wurtzite AlN containing 4.17 at.% iron relative to total cations, stress-free, one quasi-random Al46Fe2N48 cell | DFT-LDA | static permittivity perpendicular to c (at fixed strain) 8.43 | static permittivity along c (at fixed strain) 9.98
gas-phase dissociative electron attachment e⁻ + RhCp(CO)(CNMe) → RhCp(CNMe)⁻ + CO, CNMe: methyl isocyanide | B2GP-PLYP-D3(BJ)//ωB97X-D3(BJ) (remark: not checked against measurements; spin-contaminated) | thermochemical threshold energy at 0 K 1.55 eV